zinc-blende GaAs (F-43m), Se on As's site, charge +1 / PBEsol / Se–Ga distance to the 4 nearest Ga neighbors: 2.56 Å / k_stretch(Se–Ga) for the 4 nearest Ga atoms: 3.0 eV/Å²